Calculated properties

Crystal; Symmetry; System; Functional; Remark; Result
HfZr2MoC4 (11-20) surface; R3m, rhombohedral; 6.5-Å-thick slab; PBEsol; -; density of states within about 0.2 eV of the Fermi energy 0.388 states/eV per atom
Zr4NO (110) surface; I4_1md, tetragonal; 8.0-Å-thick slab; PBEsol; -; density of states within about 0.2 eV of the Fermi energy 1.199 states/eV per atom
Ta4CoP; I422, tetragonal; neutral Ta antisite on the Co site, supercell size: 24 atoms, reference: pure elements; PBEsol; -; defect formation energy 3.4 eV
TiNb2Mo3 (110) surface; Amm2, orthorhombic; 7.8-Å-thick slab; PBEsol; -; E_surf 3.0 J/m²
BaCu2Al3; P6/mmm, hexagonal; neutral Cu antisite on the Al site, supercell size: 36 atoms, reference: pure elements; r2SCAN+rVV10; -; defect formation energy 0.7 eV
SrZn3Ga2; P6/mmm, hexagonal; neutral O in an interstitial position, supercell size: 36 atoms; LDA; -; density of states within about 0.4 eV of the Fermi energy 0.322 states/eV per atom
MgLaPd (10-10) surface; P-62m, hexagonal; 19.8-Å-thick slab; r2SCAN; -; density of states within about 0.2 eV of the Fermi energy 0.798 states/eV per atom
Zr3Zn3N; Fd-3m, cubic; Zr-site Hf, on 1 of 12 sublattice sites; PET-OMat-S (machine-learned potential); -; substitution energy E_sub 0.1 eV
V7Rh; Im-3m, cubic; Rh-site Pt, on 1 of 4 sublattice sites; WC; -; density of states within about 0.4 eV of the Fermi energy 1.233 states/eV per atom
MgCu2SiSe3Te; Cm; (010) surface, 12.2 Å film; HSE06; -; E_vac − E_CBM 3.6 eV
La2FeSnO6; R-3; -; optB86b-vdW+U; not the ground state; largest single-site spin moment (m_max) 3.782 μB
Mn3CrAl4B4; Cm, monoclinic; -; TM; -; density of states within about 0.4 eV of the Fermi energy 0.507 states/eV per atom
PtPd5 (11-20) surface; P-6m2, hexagonal; 8.2-Å-thick slab; PET-OMAD-S (machine-learned potential); -; E_surf 1.9 J/m²
Ta2Nb4Si5; C2/c, monoclinic; neutral vacancy on the Si sublattice (next to 5 Nb, 3 Si and 2 Ta), supercell size: 44 atoms, reference: pure elements; HSE06; doubtful: it includes the strain energy of another functional's geometry; defect formation energy 2.4 eV
Ba2Pt4NiGe3; P-4m2, tetragonal; neutral vacancy on the Pt sublattice (site 1 of 3), supercell size: 30 atoms, reference: pure elements; MACE-MPA-0 (machine-learned potential); -; defect formation energy 1.1 eV
Mn6Co5Ni; Immm; (001) surface, 6.0 Å film; SevenNet-0 (machine-learned potential); -; E_surf 1.5 J/m²
YSi3; I4/mmm; As substituting for Si (site 2 of 2), 1 in 24; r2SCAN; -; "a-axis lattice constant 7.249 Å; c 10.84 Å; doped-site bond distance d_avg, averaged over the 5 nearest neighbours 2.696 Å; volume change per atom 0.836 %"
Mg14InBi; P-6m2, hexagonal; neutral He in an interstitial position, supercell size: 48 atoms; r2SCAN+SOC; -; density of states within about 0.4 eV of the Fermi energy 0.379 states/eV per atom
cubic KTaO3; -; neutral O self-interstitial, supercell size: 40 atoms; PBEsol; -; displacement d_max of the most displaced host atom 0.703 Å
ZrWMo2S8; P3m1, trigonal; Zr-site La, on 1 of 4 sublattice sites; PET-OMat-S (machine-learned potential); doubtful: it includes the strain energy of another functional's geometry; substitution energy E_sub 2.0 eV
Mg2PbSnS4; P2/m; neutral Mg vacancy (site 2 of 2), 32-atom cell; HSE06; -; "average outward displacement of the defect's nearest neighbors 0.250 Å; displacement d_max of the most displaced host atom 0.391 Å"
TaNbC2; R3m, rhombohedral; C-site O (site 2 of 8), O doping level: 12.5%; MS-PBEl; -; density of states within about 0.4 eV of the Fermi energy 0.354 states/eV per atom
Ti2AlO; P6_3/mmc, hexagonal; neutral vacancy on the Ti sublattice, supercell size: 32 atoms, reference: pure elements; PBEsol; -; defect formation energy 1.9 eV
Zr2TiSnTe8; P2/m, monoclinic; sheet, 1L; r2SCAN+D3(BJ); -; cleavage energy 0.4 J/m²